Simulation summary

hexagonal ZnBaSi in P6_3/mmc by HSE12s -> N(E) within ~0.2 eV of E_F 0.145 states/eV per atom
trigonal ordered In0.5Al0.5Sb in P3m1 by PET-OMAD-S (machine-learned potential) -> shear modulus (VRH average) 22.27 GPa, polycrystalline Young's modulus (Hill) 57.53 GPa, elastic stiffness coefficient c11 76.02 GPa, elastic stiffness coefficient c12 33.56 GPa, elastic stiffness coefficient c13 26.32 GPa, elastic stiffness coefficient c33 90.56 GPa
rhombohedral SnPdTe2 in R-3m by DFT-PBEsol -> direction-averaged ρλ 9.873 10⁻¹⁶ Ω m², ρ_0λ within the basal plane 10.53 10⁻¹⁶ Ω m², ρ_0λ along c 8.781 10⁻¹⁶ Ω m², Poisson's ratio from the Hill-averaged bulk and shear moduli 0.316, aggregate compressional wave velocity V_P 3.790 km s⁻¹, polycrystalline transverse sound velocity 1.966 km s⁻¹
Mg2LaGdSc4Pt4 in C2/m by MACE-MPA-0 (machine-learned potential) -> bulk modulus B_0 69 GPa
trigonal Zn2Au2YMg in P-3m1 by DFT-r2SCAN -> N(E) within ~0.2 eV of E_F 0.408 states/eV per atom, direction-averaged Drude plasma frequency 6.085 eV, ω_p (basal plane) 6.202 eV, c-axis unscreened plasma energy 5.843 eV, direction-averaged ρλ 11.17 10⁻¹⁶ Ω m², ρ_0λ within the basal plane 10.63 10⁻¹⁶ Ω m²
K5H4F in R-3m by SevenNet-l3i5 (machine-learned potential) -> average volume per atom 22.4 Å^3/atom
monoclinic GaGeS in C2/m by r2SCAN+rVV10 -> highest Gamma-point phonon wavenumber of the calculated cell 329.7 cm-1
Sr2Ag2PAs in P-6m2, at 4 GPa by PET-MAD-S 1.6+D3(BJ) (machine-learned potential) (remark: without LO-TO splitting) -> highest phonon wavenumber at q = 0 (without LO–TO splitting) 249 cm-1